Computed values

We ran PBEsol on In4Sb3Se [Cmmm] and found that its energy of formation is -0.11 eV per atom.

We ran PBEsol on Zn6MnO8 [Fm-3m] and found that its energy of formation is -1.45 eV per atom.

We ran RPA@r²SCAN on ZrPdSi [P63mc] and found that its energy of formation is -0.88 eV per atom.

We ran PBEsol on K2ThF6 [P-62m, #189] and found that its energy of formation is -3.62 eV per atom.

We ran optB88-vdW on La2Te3 [Fddd, #70] (remark: doubtful: it includes the strain energy of another functional's geometry) and found that its energy of formation is -1.55 eV per atom. As measured, La2Te3 (I-43d) has a formation enthalpy of -784.9 kJ/mol.

We ran LDA on Fe2RuB3 [R32, #155] (remark: doubtful: it includes the strain energy of another functional's geometry) and found that its energy of formation is -0.30 eV per atom.

When La2AgP2O [C2/m] is calculated with SevenNet-0 (machine-learned potential), the energy of formation is -1.70 eV per atom.

We ran LDA on C3ClN [P2_1/m, #11] (remark: doubtful: it includes the strain energy of another functional's geometry) and found that its energy of formation is 0.72 eV per atom.

When V3Re5 [P4/mmm, #123] is calculated with RPA@r²SCAN, the energy of formation is -0.21 eV per atom.

When Ti2Fe3Al [P4/mmm, #123] is calculated with LDA (remark: doubtful: it includes the strain energy of another functional's geometry), the energy of formation is -0.55 eV per atom.

We ran LDA on BaPbSn2O6 [Pmm2] (remark: doubtful: it includes the strain energy of another functional's geometry) and found that its energy of formation is -2.13 eV per atom.

We ran PBEsol on Y4SiPTeSe [Imma] (C2/m order with 100% unlike pairs) and found that its energy of formation is -1.43 eV per atom.

We ran PBEsol on InGe2Te3 [Immm] and found that its energy of formation is -0.14 eV per atom.

When Ag5Li3 [P4/mmm, #123] is calculated with PBEsol, the energy of formation is -0.05 eV per atom.

When MgY2S3 [P-3m1] is calculated with PET-OMat-S (machine-learned potential), the energy of formation is -1.80 eV per atom.

We ran LDA on HfTiFe3P2 [R3m, #160] (remark: doubtful: it includes the strain energy of another functional's geometry) and found that its energy of formation is -0.87 eV per atom.